We ran r²SCAN on a Ga atom (with a share of the trapped electrons; neighbours O at 1.90, 2.07 and 2.23 Å; nearest metal Ga at 2.99 Å; 1.5 Å from the defect) at an O vacancy (charge 0; the missing O was bonded to 3 Ga; nearest metals Ga at 1.5 Å, Ga at 2.0 Å, Ga at 2.1 Å, In at 3.5 Å and Ga at 3.7 Å) in a-InGaO (In:Ga = 1:5) (remark: a learned potential made the glass) and found that its s-electron gain inside the atomic sphere vs. the same atom with no defect is 0.22.

We ran r²SCAN on a Ga atom (with a share of the trapped electrons; neighbours O at 1.86, 1.97 and 2.11 Å; nearest metal Zn at 2.59 Å; 1.55 Å from the defect) at an O vacancy (charge 0; the missing O was bonded to 2 Ga and 1 Zn; nearest metals Ga at 1.6 Å, Zn at 1.7 Å, Ga at 2.8 Å, Zn at 3.0 Å and Ga at 3.2 Å) in amorphous Ga-Zn oxide (Ga:Zn = 1:1) (remark: a learned potential made the glass) and found that its s-electron gain inside the atomic sphere vs. the same atom with no defect is 0.14.

When a Ga atom (with a share of the trapped electrons; neighbours O at 1.86, 1.86 and 1.88 Å; nearest metal Ga at 2.39 Å; 2.31 Å from the defect) at interstitial H (charge -1; as a hydroxyl; nearest metals Ga at 2.3 Å, Ga at 2.5 Å, Ga at 2.6 Å, Zn at 2.6 Å and In at 2.6 Å) in amorphous In-Ga-Zn oxide (In:Ga:Zn = 2:1:2) is calculated with r²SCAN (remark: a learned potential made the glass; metals trap two of the electrons, and in HSE06 such forms are almost never as stable as charge +1; includes a lasting rearrangement of the glass), the s-electron gain inside the atomic sphere vs. the same atom with no defect is 0.08.

We ran r²SCAN on an In atom (with a share of the trapped electrons; neighbours O at 2.14, 2.20, 2.33, 2.37 and 2.43 Å; nearest metal Zn at 2.90 Å; 1.94 Å from the defect) at an O vacancy (charge 0; the missing O was bonded to 2 In and 2 Zn; nearest metals Zn at 1.7 Å, In at 1.9 Å, In at 2.3 Å, Zn at 2.3 Å and Zn at 2.9 Å) in a-InZnO (In:Zn = 1:5) (remark: a learned potential made the glass; it may ionize in a larger cell) and found that its s-electron gain inside the atomic sphere vs. the same atom with no defect is 0.09.